Relaxed structures from a DFT study of interstitial H in amorphous In-Sn-Zn oxide (In:Sn:Zn = 1:1:1)

They can include metastable forms and reference structures, such as a clean host or a free molecule. Learned potentials proposed many of the starting structures, and made any amorphous part.

A periodic cell (HIn20O90Sn20Zn20, charge +1), relaxed in r2SCAN:
151
Lattice="12.3666 0 0 0 12.3666 0 0 0 12.3666" pbc="T T T"
O 1.056 7.089 0.019
O 5.647 10.002 0.058
O 1.974 10.993 0.123
O 2.655 2.122 0.184
O 3.212 5.268 0.169
Zn 0.908 9.256 0.186
O 0.584 4.133 0.386
O 4.138 7.91 0.482
O 9.628 0.102 0.627
In 4.353 3.351 0.64
O 8.867 9.176 0.648
O 5.88 4.724 0.77
O 11.587 10.039 0.87
Zn 9.171 5.251 0.968
Sn 7.897 1.036 1.228
O 10.811 6.623 1.208
O 0.502 0.735 1.274
Zn 7.25 9.957 1.272
Sn 2.695 6.801 1.379
O 4.111 11.743 1.381
O 5.96 1.934 1.512
O 10.383 3.913 1.548
Sn 1.467 2.494 1.794
O 2.136 8.704 1.884
In 4.38 9.511 1.884
Zn 6.105 6.609 2
Sn 2.125 11.847 1.982
Sn 12.005 5.158 2.074
In 11.296 11.889 2.144
In 10.353 8.706 2.2
O 7.215 11.778 2.217
Zn 6.844 3.68 2.305
O 7.765 5.472 2.282
O 3.145 3.516 2.367
Zn 5.274 0.406 2.481
O 6.271 8.758 2.544
O 1.492 5.816 2.692
O 4.155 6.444 2.797
O 8.308 2.091 2.885
O 0.136 3.35 3.026
O 2.437 1.103 3.125
O 0.715 10.988 3.098
O 10.156 10.564 3.244
In 10.296 2.843 3.295
O 12.029 8.293 3.534
O 3.265 10.415 3.478
O 8.86 7.925 3.564
O 10.853 0.88 3.716
O 5.482 3.908 3.737
Zn 9.02 6.029 3.662
Sn 1.488 9.2 3.74
Sn 3.311 4.861 3.799
O 10.973 5.472 3.848
In 7.885 0.001 4.277
O 5.702 0.322 4.396
Sn 7.192 8.709 4.444
O 6.318 6.879 4.547
Zn 5.3 2.207 4.823
Zn 11.212 10.027 4.774
Zn 11.19 7.142 4.939
O 2.437 7.782 4.899
O 1.989 4.003 5.033
O 8.382 4.809 4.995
O 8.041 10.438 5.03
Zn 4.496 11.073 4.953
Zn 2.266 1.187 5.05
Zn 0.105 4.378 5.103
O 5.367 9.381 5.163
Sn 6.37 5.006 5.258
O 10.91 3.058 5.379
In 4.422 7.556 5.408
O 4.283 5.431 5.529
O 0.709 9.705 5.61
Sn 10.924 0.927 5.724
O 8.838 1.107 5.749
O 10.424 8.598 5.897
O 3.748 2.13 5.972
O 0.617 0.843 6.115
O 6.392 3.179 6.115
O 3.187 11.9 6.14
O 12.312 6.106 6.179
O 10.717 11.322 6.308
In 9.531 4.119 6.525
In 1.312 7.822 6.687
O 7.631 8.406 6.67
Sn 9.118 9.813 6.72
In 1.434 11.125 6.917
In 2.752 3.78 6.993
O 6.761 5.592 7.265
In 4.232 0.742 7.595
O 0.599 3.711 7.576
O 2.2 5.904 7.577
O 4.723 7.617 7.613
Zn 8.494 1.208 7.696
O 8.248 11.34 7.748
O 10.716 1.317 7.782
O 2.412 9.376 7.83
O 8.409 3.222 7.999
Sn 6.367 3.703 8.031
O 10.397 5.124 8.131
O 5.276 11.348 8.127
In 0.451 1.745 8.247
O 4.452 4.344 8.203
Sn 0.007 5.544 8.206
Sn 6.759 7.435 8.19
Zn 4.323 9.671 8.315
O 2.658 1.942 8.378
O 5.861 1.786 8.506
O 0.234 7.543 8.475
In 10.737 11.704 8.531
O 10.139 9.716 8.554
O 0.511 11.916 8.595
Sn 3.779 6.115 8.795
Sn 6.971 11.174 9.303
O 8.166 6.822 9.4
Zn 11.54 8.752 9.444
O 6.29 9.127 9.407
O 8.127 0.708 9.601
H 9.118 9.918 9.624
In 9.205 4.447 9.742
Zn 2.033 8.781 9.736
O 6.981 3.849 10.008
O 2.474 4.126 10.028
O 5.374 6.592 9.995
O 2.622 6.955 10.161
O 12.218 5.4 10.349
O 2.921 0.137 10.353
O 0.695 1.791 10.424
O 3.815 9.572 10.354
O 8.496 10.154 10.417
Sn 6.511 1.748 10.471
Sn 2.772 2.171 10.464
O 10.315 2.912 10.56
O 0.581 9.72 10.559
O 10.96 11.998 10.628
In 0.864 11.881 10.781
O 5.989 12.162 10.816
Zn 9.639 1.184 11.013
O 4.744 2.514 11.047
O 10.563 8.296 11.04
In 8.573 7.825 11.21
Sn 5.22 8.384 11.205
Zn 11.963 3.243 11.326
Sn 1.702 5.445 11.263
In 6.591 5.405 11.357
O 8.775 5.56 11.519
In 4.134 11.384 11.588
Zn 11.529 6.83 11.751
O 7.907 2.025 11.906
In 10.088 10.52 11.88
O 6.741 7.395 12.146

A periodic cell (HIn20O90Sn20Zn20, charge +1), relaxed in HSE06:
151
Lattice="12.3666 0 0 0 12.3666 0 0 0 12.3666" pbc="T T T"
O 1.061 7.099 0.001
O 5.597 9.984 0.063
O 1.964 10.996 0.136
O 2.633 2.152 0.187
O 3.156 5.274 0.176
Zn 0.898 9.264 0.194
O 0.544 4.132 0.395
O 4.176 7.853 0.523
O 9.651 0.081 0.623
In 4.296 3.417 0.581
O 8.862 9.181 0.639
O 5.82 4.785 0.673
Zn 9.165 5.225 0.946
O 11.568 10.026 0.876
Sn 7.932 1.017 1.245
O 10.795 6.593 1.201
O 0.514 0.751 1.288
Zn 7.231 9.959 1.253
Sn 2.664 6.788 1.397
O 4.103 11.783 1.367
O 6.052 2.015 1.572
O 10.336 3.892 1.626
Sn 1.473 2.506 1.812
Zn 6.078 6.69 1.867
O 2.152 8.693 1.892
In 4.364 9.508 1.88
Sn 2.134 11.87 1.975
Sn 11.975 5.147 2.078
O 7.17 11.765 2.147
In 11.32 11.887 2.149
Zn 6.689 3.799 2.238
O 7.724 5.475 2.239
In 10.332 8.731 2.213
Zn 5.313 0.432 2.442
O 3.153 3.53 2.359
O 6.255 8.755 2.535
O 1.443 5.818 2.673
O 4.125 6.423 2.802
O 8.468 1.787 2.987
O 0.145 3.363 3.029
O 2.428 1.115 3.129
O 0.741 10.981 3.067
O 10.159 10.593 3.241
In 10.357 2.755 3.311
O 8.839 7.922 3.539
O 12.024 8.335 3.533
O 3.274 10.424 3.455
Zn 8.992 6.01 3.632
Sn 1.492 9.213 3.734
O 11.067 0.868 3.769
O 5.454 3.94 3.778
Sn 3.362 4.841 3.815
O 10.965 5.502 3.849
In 7.911 0.009 4.261
O 5.728 0.339 4.373
Sn 7.189 8.716 4.429
O 6.32 6.904 4.591
Zn 11.215 10.036 4.779
Zn 5.319 2.207 4.852
Zn 11.193 7.161 4.933
O 2.445 7.823 4.906
Zn 4.515 11.094 4.929
O 2.014 4.034 5.04
O 8.36 4.854 5.027
O 8.041 10.442 5.007
Zn 2.27 1.184 5.06
Zn 0.115 4.408 5.072
O 5.375 9.392 5.141
Sn 6.361 5.04 5.294
O 10.908 3.062 5.391
In 4.424 7.58 5.397
O 4.292 5.467 5.544
O 0.724 9.717 5.606
Sn 10.952 0.921 5.755
O 8.883 1.078 5.765
O 10.392 8.615 5.878
O 3.749 2.14 5.988
O 6.388 3.213 6.133
O 3.204 11.904 6.141
O 0.638 0.846 6.156
O 12.317 6.114 6.182
O 10.721 11.322 6.321
In 9.521 4.117 6.514
In 1.319 7.82 6.683
O 7.628 8.431 6.681
Sn 9.109 9.833 6.712
In 1.467 11.114 6.915
In 2.751 3.787 7.006
O 6.736 5.605 7.301
In 4.234 0.752 7.597
O 0.626 3.714 7.61
O 2.206 5.913 7.573
O 4.731 7.63 7.609
Zn 8.515 1.195 7.699
O 8.212 11.322 7.739
O 10.752 1.295 7.806
O 2.413 9.365 7.83
O 8.407 3.229 7.996
Sn 6.361 3.709 8.047
O 10.4 5.097 8.132
O 5.259 11.365 8.145
In 0.48 1.734 8.246
O 4.444 4.359 8.22
Sn 0.003 5.544 8.195
Sn 6.753 7.466 8.182
Zn 4.318 9.682 8.344
O 2.672 1.93 8.397
O 5.843 1.805 8.518
O 0.225 7.537 8.454
O 10.135 9.726 8.54
In 10.791 11.681 8.525
O 0.545 11.892 8.59
Sn 3.788 6.141 8.766
Sn 6.96 11.17 9.294
O 8.099 6.838 9.432
Zn 11.524 8.74 9.434
O 6.266 9.14 9.413
O 8.104 0.698 9.588
H 9.11 9.937 9.622
In 9.23 4.387 9.741
Zn 2.018 8.76 9.73
O 6.98 3.825 10.012
O 5.341 6.61 10.008
O 2.457 4.086 10.078
O 2.614 6.928 10.138
O 12.225 5.406 10.328
O 2.913 0.125 10.382
O 0.699 1.751 10.414
O 3.796 9.552 10.378
O 8.494 10.157 10.409
Sn 6.503 1.726 10.473
Sn 2.764 2.146 10.475
O 10.317 2.886 10.598
O 0.577 9.71 10.556
O 10.968 11.966 10.617
In 0.872 11.852 10.769
O 5.982 12.143 10.804
Zn 9.633 1.149 11.005
O 10.557 8.285 11.034
O 4.737 2.461 11.072
Sn 1.685 5.449 11.248
In 8.576 7.844 11.203
Sn 5.196 8.37 11.214
Zn 11.991 3.198 11.323
In 6.626 5.436 11.286
O 8.787 5.539 11.488
In 4.134 11.378 11.591
Zn 11.528 6.827 11.761
O 7.898 1.958 11.906
In 10.086 10.52 11.885
O 6.748 7.408 12.129

A periodic cell (HIn20O90Sn20Zn20, charge -1), relaxed in r2SCAN:
151
Lattice="12.3666 0 0 0 12.3666 0 0 0 12.3666" pbc="T T T"
O 5.621 10.032 0.089
O 2.673 2.18 0.16
O 3.194 5.298 0.157
O 0.992 7.066 0.17
Zn 0.848 9.215 0.232
O 1.975 10.998 0.165
O 0.597 4.147 0.368
O 4.151 7.939 0.518
In 4.385 3.409 0.568
O 6.048 4.59 0.566
O 9.687 0.178 0.703
O 8.876 9.271 0.709
O 11.553 10.1 0.904
Zn 9.116 5.333 0.994
O 10.764 6.705 1.195
O 0.526 0.774 1.251
Sn 7.919 1.098 1.252
Zn 7.234 9.972 1.271
O 10.444 4.019 1.427
Sn 2.701 6.818 1.391
O 4.12 11.768 1.413
O 5.963 1.861 1.451
Sn 1.485 2.53 1.778
O 2.137 8.72 1.92
In 4.343 9.568 1.904
Sn 12.026 5.269 1.995
Sn 2.13 11.866 2.014
In 11.319 11.94 2.131
Zn 6.848 3.75 2.217
In 10.293 8.741 2.179
O 3.178 3.535 2.316
O 7.715 5.6 2.264
Zn 6.146 6.798 2.277
O 7.354 11.819 2.313
Zn 5.349 0.388 2.538
O 6.223 8.867 2.624
O 8.334 2.439 2.665
O 1.504 5.829 2.724
O 4.17 6.426 2.779
O 0.143 3.418 2.988
O 2.391 1.145 3.133
O 0.682 11.028 3.122
In 10.306 2.974 3.198
O 10.083 10.688 3.329
O 8.75 8.005 3.496
O 11.962 8.352 3.493
O 3.204 10.445 3.507
O 10.752 0.97 3.637
Zn 9.02 6.138 3.638
O 5.485 3.893 3.694
Sn 3.36 4.833 3.779
O 10.947 5.498 3.767
Sn 1.451 9.211 3.76
In 8.516 11.931 4.182
O 5.531 0.249 4.414
O 6.265 6.877 4.476
Sn 7.158 8.733 4.578
Zn 5.378 2.108 4.836
O 8.383 4.891 4.946
Zn 11.293 7.113 4.886
O 2.422 7.758 4.905
Zn 11.086 10.007 4.917
O 2.033 3.96 5.002
Zn 0.157 4.375 5.026
Zn 4.425 11.091 5.002
Zn 2.338 1.237 5.059
Sn 6.366 4.987 5.206
O 10.892 3.154 5.316
O 5.291 9.372 5.25
O 8.109 10.295 5.331
O 4.293 5.404 5.519
In 4.383 7.531 5.487
O 0.676 9.583 5.61
O 8.943 0.958 5.685
Sn 11.047 1.072 5.671
O 10.288 8.451 5.787
O 3.812 2.117 6.014
O 0.698 1.16 6.117
O 6.451 3.155 6.054
O 12.337 6.062 6.141
O 11.266 11.516 6.155
O 3.049 11.867 6.22
In 9.531 4.227 6.475
O 7.477 8.167 6.647
In 1.337 7.829 6.747
In 1.147 11.174 6.85
In 2.767 3.764 6.971
O 6.721 5.527 7.205
Sn 9.164 9.271 7.165
In 4.18 0.671 7.623
Zn 8.56 1.251 7.575
O 0.598 3.728 7.602
O 2.197 5.88 7.589
O 10.71 1.368 7.745
O 4.613 7.58 7.691
O 8.419 3.236 7.903
O 2.341 9.43 7.852
O 8.557 11.085 7.893
Sn 6.35 3.658 7.985
O 10.363 5.182 8.111
O 10.96 9.776 8.105
O 5.37 11.278 8.096
O 4.455 4.334 8.191
Sn 12.358 5.533 8.193
Sn 6.596 7.301 8.219
Zn 4.266 9.691 8.246
In 0.436 1.786 8.286
O 2.668 1.992 8.403
O 5.798 1.772 8.462
O 0.203 7.483 8.488
In 10.682 11.732 8.473
O 0.523 12.032 8.633
H 8.956 8.362 8.677
Sn 3.634 5.967 8.984
Sn 7.076 11.162 9.314
O 8.086 0.726 9.423
O 7.861 6.489 9.527
Zn 11.617 8.774 9.546
O 6.433 9.001 9.483
In 9.198 4.352 9.69
Zn 2.066 8.861 9.753
O 7.003 3.789 9.97
O 2.505 4.274 10.051
O 5.225 6.562 10.091
O 2.484 7.015 10.216
O 3.873 9.603 10.323
O 2.91 0.168 10.375
Sn 6.487 1.737 10.418
O 12.128 5.359 10.367
O 0.714 1.874 10.456
Sn 2.77 2.226 10.454
O 10.348 2.833 10.458
O 0.618 9.736 10.646
O 10.952 12.018 10.606
O 8.363 10.373 10.654
O 5.949 12.178 10.741
In 8.397 8.237 10.78
In 0.859 11.905 10.793
Zn 9.623 1.143 10.955
O 4.728 2.533 10.986
O 10.451 8.316 10.982
Sn 5.212 8.388 11.235
Sn 1.583 5.519 11.335
In 6.786 5.512 11.263
Zn 11.906 3.261 11.354
O 9.091 5.518 11.47
Zn 10.95 6.561 11.578
In 4.142 11.421 11.603
O 7.933 1.878 11.813
In 10.039 10.589 11.894
O 6.858 7.502 12.036

A periodic cell (HIn20O90Sn20Zn20, charge -1), relaxed in HSE06:
151
Lattice="12.3666 0 0 0 12.3666 0 0 0 12.3666" pbc="T T T"
O 5.607 10.027 0.094
O 2.656 2.226 0.159
O 3.184 5.308 0.164
O 1.02 7.085 0.156
Zn 0.836 9.22 0.231
O 1.951 10.995 0.176
O 0.584 4.173 0.361
In 4.368 3.446 0.546
O 6.058 4.569 0.527
O 4.149 7.938 0.521
O 9.691 0.174 0.717
O 8.88 9.294 0.73
O 11.534 10.103 0.901
Zn 9.121 5.324 0.982
O 10.775 6.702 1.186
O 0.539 0.783 1.273
Sn 7.928 1.097 1.262
Zn 7.223 9.962 1.282
Sn 2.695 6.819 1.393
O 4.105 11.759 1.403
O 5.989 1.867 1.464
O 10.45 4.029 1.455
Sn 1.5 2.531 1.793
O 2.15 8.709 1.942
In 4.331 9.561 1.901
Sn 12.023 5.271 1.991
Sn 2.126 11.865 2.01
In 11.332 11.936 2.13
Zn 6.838 3.739 2.21
In 10.288 8.751 2.19
O 3.19 3.536 2.322
O 7.713 5.589 2.255
Zn 6.147 6.795 2.316
O 7.373 11.833 2.33
Zn 5.341 0.394 2.523
O 8.366 2.441 2.646
O 6.206 8.87 2.633
O 1.491 5.832 2.702
O 4.16 6.41 2.77
O 0.157 3.424 2.977
O 2.395 1.138 3.128
O 0.696 11.017 3.11
In 10.334 2.948 3.187
O 10.102 10.699 3.339
O 8.739 8.005 3.494
O 11.962 8.382 3.501
O 3.204 10.44 3.499
O 10.808 0.972 3.639
Zn 9.015 6.128 3.631
O 5.494 3.911 3.708
Sn 3.382 4.832 3.78
O 10.961 5.523 3.765
Sn 1.462 9.211 3.764
In 8.537 11.904 4.178
O 5.479 0.269 4.402
O 6.265 6.879 4.48
Sn 7.152 8.729 4.578
Zn 5.365 2.122 4.849
Zn 11.301 7.132 4.897
O 2.437 7.771 4.916
Zn 11.112 10.009 4.928
O 2.045 4.01 5.008
Zn 0.157 4.399 4.998
O 8.375 4.933 4.988
Zn 4.419 11.088 4.997
Zn 2.335 1.218 5.063
Sn 6.366 4.997 5.223
O 5.292 9.364 5.25
O 10.878 3.155 5.307
O 8.094 10.287 5.318
O 4.308 5.421 5.508
In 4.387 7.534 5.502
O 0.701 9.568 5.618
O 8.976 0.922 5.669
Sn 11.067 1.071 5.668
O 10.272 8.47 5.786
O 3.792 2.128 6.025
O 0.694 1.217 6.118
O 6.441 3.17 6.065
O 12.337 6.066 6.154
O 11.326 11.526 6.156
O 3.037 11.872 6.232
In 9.535 4.225 6.475
O 7.467 8.171 6.643
In 1.357 7.811 6.754
In 1.169 11.138 6.872
In 2.756 3.77 6.976
O 6.698 5.53 7.22
Sn 9.15 9.27 7.162
In 4.182 0.685 7.615
Zn 8.572 1.253 7.562
O 0.622 3.736 7.646
O 2.209 5.883 7.599
O 10.719 1.351 7.74
O 4.62 7.574 7.696
O 8.415 3.239 7.891
O 2.35 9.419 7.857
O 8.549 11.073 7.892
Sn 6.344 3.664 7.991
O 10.372 5.148 8.118
O 10.931 9.776 8.109
O 5.363 11.295 8.097
O 4.447 4.335 8.188
Sn 12.356 5.535 8.195
Sn 6.593 7.311 8.213
In 0.454 1.778 8.271
Zn 4.282 9.688 8.27
O 2.678 1.978 8.421
O 5.783 1.789 8.466
O 0.204 7.478 8.476
In 10.699 11.726 8.46
O 0.532 12.027 8.624
H 8.94 8.34 8.651
Sn 3.637 5.956 8.993
Sn 7.071 11.168 9.304
O 8.059 0.721 9.4
O 7.843 6.511 9.521
Zn 11.612 8.771 9.539
O 6.415 9.01 9.468
In 9.199 4.317 9.686
Zn 2.07 8.845 9.758
O 7.001 3.781 9.963
O 2.52 4.269 10.079
O 5.212 6.565 10.103
O 2.48 6.996 10.206
O 3.875 9.595 10.339
O 2.89 0.168 10.424
Sn 6.472 1.726 10.411
O 0.716 1.867 10.436
O 12.141 5.367 10.359
Sn 2.763 2.221 10.461
O 10.337 2.826 10.482
O 0.619 9.735 10.633
O 10.944 11.997 10.595
In 8.382 8.257 10.747
O 8.347 10.378 10.651
O 5.931 12.17 10.719
In 0.858 11.887 10.78
Zn 9.614 1.128 10.944
O 4.72 2.503 10.999
O 10.423 8.306 10.961
In 6.792 5.521 11.247
Sn 5.21 8.384 11.242
Zn 11.927 3.259 11.329
Sn 1.581 5.522 11.34
O 9.076 5.488 11.451
Zn 10.924 6.555 11.566
In 4.145 11.413 11.602
O 7.912 1.813 11.803
In 10.018 10.598 11.904
O 6.866 7.516 12.004

A periodic cell (HIn20O90Sn20Zn20, charge +1), relaxed in r2SCAN:
151
Lattice="12.3666 0 0 0 12.3666 0 0 0 12.3666" pbc="T T T"
O 1.054 7.051 0.011
O 5.606 9.975 0.072
O 1.972 10.99 0.13
O 2.662 2.092 0.214
O 3.206 5.23 0.183
Zn 0.885 9.252 0.201
O 0.602 4.099 0.413
O 4.159 7.855 0.481
O 9.614 0.133 0.645
In 4.354 3.329 0.669
O 8.878 9.148 0.721
O 5.868 4.722 0.798
Zn 9.183 5.295 0.876
O 11.568 10.056 0.862
Sn 7.871 1.045 1.237
O 10.816 6.606 1.194
Zn 7.241 9.951 1.246
O 0.494 0.731 1.3
Sn 2.689 6.78 1.371
O 4.098 11.716 1.413
O 5.931 1.912 1.519
O 10.363 3.927 1.526
Sn 1.47 2.477 1.826
O 2.13 8.685 1.871
In 4.372 9.482 1.886
Sn 2.112 11.835 1.99
Sn 11.995 5.142 2.066
O 7.795 5.475 2.238
Zn 6.105 6.584 2.171
In 10.348 8.702 2.208
O 7.211 11.777 2.229
In 11.28 11.883 2.152
Zn 6.87 3.677 2.312
O 3.144 3.5 2.408
Zn 5.262 0.389 2.504
O 6.269 8.739 2.547
O 1.487 5.795 2.696
O 4.12 6.452 2.838
O 8.285 2.139 2.867
O 0.119 3.338 3.036
O 0.707 10.965 3.1
O 2.433 1.078 3.152
In 10.279 2.847 3.283
O 10.147 10.56 3.256
O 12.023 8.26 3.517
O 3.257 10.36 3.503
Zn 9.024 6.004 3.642
O 8.857 7.902 3.571
O 10.822 0.884 3.72
O 5.509 3.892 3.742
Sn 1.47 9.173 3.739
Sn 3.251 4.862 3.825
O 10.971 5.449 3.845
In 7.873 12.33 4.289
O 5.687 0.302 4.416
O 6.313 6.849 4.493
Sn 7.205 8.696 4.451
Zn 5.29 2.2 4.837
Zn 11.193 10.02 4.787
Zn 11.175 7.123 4.927
O 2.383 7.729 4.902
O 8.377 4.835 5.025
Zn 4.48 11.05 4.965
Zn 2.263 1.151 5.08
O 1.949 3.998 5.075
Zn 0.063 4.361 5.115
O 8.037 10.422 5.065
O 5.367 9.355 5.164
Sn 6.359 4.992 5.266
In 4.386 7.546 5.327
O 10.871 3.054 5.396
O 4.276 5.425 5.525
O 0.693 9.672 5.612
Sn 10.896 0.912 5.735
O 8.805 1.09 5.752
O 10.394 8.566 5.868
O 3.74 2.103 5.992
O 0.6 0.832 6.126
O 6.393 3.175 6.133
O 12.244 6.075 6.221
O 3.18 11.858 6.184
O 10.71 11.314 6.287
In 9.514 4.124 6.554
O 7.623 8.37 6.635
In 1.284 7.797 6.708
Sn 9.13 9.786 6.754
In 1.383 11.11 6.921
In 2.697 3.724 7.033
O 6.763 5.593 7.292
In 4.233 0.704 7.629
O 0.519 3.679 7.626
O 2.163 5.857 7.595
O 4.642 7.612 7.556
Zn 8.459 1.151 7.701
O 10.685 1.281 7.796
O 2.383 9.364 7.842
O 8.283 11.325 7.804
O 8.407 3.18 8.014
Sn 6.352 3.686 8.048
Sn 6.638 7.467 8.118
O 4.434 4.314 8.185
O 10.286 5.199 8.217
Sn 12.327 5.523 8.243
O 5.328 11.335 8.187
In 0.411 1.7 8.281
Zn 4.275 9.734 8.314
O 2.632 1.913 8.387
O 5.853 1.775 8.521
O 0.245 7.512 8.522
O 10.217 9.666 8.483
In 10.662 11.661 8.569
O 0.472 11.887 8.607
H 9.098 6.804 8.685
Sn 3.776 6.088 8.762
O 8.314 7.079 9.195
O 6.295 9.067 9.399
Sn 7.048 11.124 9.412
Zn 11.555 8.78 9.464
O 8.127 0.709 9.639
Zn 2.034 8.73 9.739
In 9.216 4.207 9.815
O 5.467 6.557 9.879
O 6.972 3.839 10.015
O 2.455 4.09 10.03
O 2.693 6.924 10.187
O 2.93 0.111 10.343
O 3.808 9.56 10.346
O 12.209 5.367 10.371
O 0.711 1.742 10.454
Sn 6.489 1.725 10.491
Sn 2.772 2.142 10.482
O 10.393 2.774 10.598
O 0.609 9.683 10.581
O 10.977 11.971 10.649
O 8.31 10.22 10.706
In 0.861 11.843 10.776
O 5.965 12.169 10.857
O 10.555 8.279 11.034
Zn 9.621 1.098 11.079
O 4.733 2.529 11.053
In 8.526 8.078 11.13
Sn 5.198 8.369 11.187
Sn 1.705 5.417 11.263
Zn 12.007 3.154 11.403
In 6.598 5.389 11.395
O 8.761 5.563 11.391
In 4.127 11.376 11.61
Zn 11.502 6.807 11.73
O 7.886 2.057 11.92
In 10.042 10.525 11.876
O 6.775 7.415 12.008

A periodic cell (HIn20O90Sn20Zn20, charge +1), relaxed in HSE06:
151
Lattice="12.3666 0 0 0 12.3666 0 0 0 12.3666" pbc="T T T"
O 5.597 9.971 0.08
O 1.953 11.007 0.128
O 2.658 2.109 0.23
O 3.195 5.227 0.19
Zn 0.877 9.27 0.206
O 0.594 4.101 0.417
O 4.162 7.854 0.473
O 9.617 0.131 0.654
In 4.354 3.337 0.67
O 8.881 9.168 0.718
O 5.875 4.708 0.767
Zn 9.194 5.296 0.868
O 11.553 10.065 0.857
Sn 7.883 1.046 1.248
O 10.832 6.6 1.195
O 0.498 0.749 1.327
Zn 7.234 9.943 1.265
Sn 2.688 6.782 1.355
O 4.082 11.702 1.413
O 5.946 1.91 1.521
O 10.371 3.936 1.553
Sn 1.483 2.488 1.839
O 2.134 8.675 1.871
In 4.363 9.469 1.883
Sn 2.105 11.854 1.971
Sn 11.995 5.14 2.065
O 7.799 5.475 2.228
Zn 6.104 6.568 2.216
In 10.342 8.717 2.213
O 7.224 11.792 2.244
In 11.295 11.881 2.16
Zn 6.878 3.674 2.309
O 3.154 3.51 2.426
Zn 5.264 0.387 2.487
O 6.257 8.749 2.564
O 1.486 5.798 2.682
O 8.317 2.151 2.844
O 4.105 6.445 2.825
O 0.134 3.349 3.034
O 2.437 1.076 3.147
O 0.736 10.959 3.081
In 10.306 2.826 3.274
O 10.172 10.562 3.253
O 12.031 8.284 3.516
O 3.273 10.325 3.507
Zn 9.022 5.998 3.641
O 8.845 7.905 3.559
O 10.868 0.889 3.727
Sn 1.484 9.174 3.735
O 5.553 3.893 3.753
Sn 3.211 4.894 3.821
O 10.984 5.466 3.843
In 7.83 12.312 4.314
O 5.676 0.309 4.413
O 6.311 6.849 4.492
Sn 7.206 8.687 4.457
Zn 5.28 2.219 4.847
Zn 11.203 10.016 4.794
Zn 11.196 7.137 4.926
O 2.391 7.739 4.91
Zn 4.474 11.034 4.968
Zn 2.259 1.139 5.081
O 1.945 4.036 5.091
Zn 0.05 4.375 5.112
O 8.369 4.883 5.071
O 8.04 10.407 5.056
O 5.378 9.343 5.178
Sn 6.353 4.997 5.276
In 4.39 7.551 5.329
O 10.848 3.054 5.394
O 4.278 5.438 5.492
O 0.713 9.671 5.612
Sn 10.894 0.908 5.732
O 8.806 1.067 5.735
O 10.375 8.572 5.856
O 3.724 2.108 6
O 0.59 0.833 6.131
O 6.377 3.196 6.156
O 12.247 6.082 6.235
O 3.178 11.859 6.192
O 10.701 11.32 6.281
In 9.509 4.127 6.56
O 7.624 8.374 6.642
In 1.297 7.789 6.713
Sn 9.128 9.786 6.75
In 1.398 11.095 6.923
In 2.689 3.728 7.045
O 6.729 5.603 7.308
In 4.228 0.717 7.626
O 2.173 5.864 7.598
O 4.651 7.613 7.552
Zn 8.465 1.155 7.691
O 0.533 3.682 7.651
O 10.692 1.268 7.788
O 2.389 9.358 7.844
O 8.274 11.307 7.796
O 8.396 3.192 8.011
Sn 6.337 3.697 8.062
Sn 6.638 7.477 8.12
O 4.419 4.33 8.189
O 10.294 5.175 8.223
Sn 12.327 5.524 8.245
O 5.323 11.355 8.182
In 0.423 1.692 8.269
Zn 4.281 9.745 8.332
O 2.635 1.901 8.4
O 5.824 1.797 8.528
O 0.244 7.506 8.511
O 10.229 9.674 8.462
In 10.68 11.653 8.553
O 0.479 11.88 8.591
Sn 3.789 6.11 8.744
H 9.084 6.8 8.697
O 8.308 7.103 9.194
O 6.29 9.079 9.389
Sn 7.045 11.13 9.396
Zn 11.548 8.773 9.463
O 8.096 0.706 9.613
Zn 2.037 8.713 9.741
In 9.213 4.184 9.812
O 5.462 6.573 9.878
O 6.954 3.83 10.017
O 2.437 4.05 10.065
O 2.695 6.897 10.174
O 2.92 0.102 10.372
O 0.71 1.714 10.443
O 12.232 5.371 10.358
O 3.814 9.549 10.357
Sn 6.468 1.71 10.484
Sn 2.764 2.122 10.498
O 10.382 2.775 10.623
O 0.614 9.679 10.575
O 10.969 11.957 10.631
O 8.315 10.237 10.691
In 0.86 11.827 10.754
O 5.95 12.153 10.83
O 10.549 8.266 11.029
Zn 9.605 1.09 11.062
O 4.721 2.488 11.074
In 8.528 8.12 11.112
Sn 5.206 8.372 11.19
Sn 1.711 5.406 11.261
Zn 12.023 3.136 11.391
In 6.61 5.4 11.384
O 8.754 5.526 11.378
In 4.129 11.367 11.611
Zn 11.513 6.805 11.73
O 7.867 1.994 11.906
In 10.029 10.551 11.889
O 6.795 7.429 11.968
O 1.07 7.044 12.365
